Calculated properties

Formula, Symmetry, Case, Theory, Result, expt.
rock salt CGe, -, (001)-plane biaxial strain: -1.5%, GGA-PBEsol, volume 10.1 Å³ per atom, -
ReS3SeSn, "P3m1, #156", at 1.5 GPa, DFT-LDA, total density of states (TDOS) at E_F 0.418 states/eV per atom; spin polarization ratio near the Fermi energy 81.61 %; maximum local spin moment 0.826 μ_B, -
AgAu2Pt3, "C2, #5", -, GGA-PBEsol, density of states within about 0.2 eV of the Fermi energy 0.747 states/eV per atom, -
CoIn3Li4O8, "C2/m, #12", -, r²SCAN, maximum local spin moment 0.000 μ_B, -
Mo5W, "P2/m, #10", -, SCAN, density of states within about 0.2 eV of the Fermi energy 0.495 states/eV per atom, -
As2Nb3P2Ta, "Cm, #8", (001)-plane biaxial strain: -1%, r²SCAN, density of states within about 0.2 eV of the Fermi energy 0.152 states/eV per atom; energy relative to the unstrained structure 3.301 meV/atom; mean biaxial stress (tension positive) -3.048 GPa, -
wurtzite AlP, "P6_3mc, #186", (0001)-plane biaxial strain: -1%, GGA-PBE, calculated E_g^dir 2.589 eV, "unstrained AlP (cubic, F-43m): smallest direct gap = 3.6 eV (4.2 K, at Γ point)"
Y2SSe2, P-6m2, "+2% biaxial strain in the (0001) plane, other dimensions held", SCAN, energy relative to the unstrained structure 12.10 meV/atom; mean biaxial stress (tension positive) 3.134 GPa, -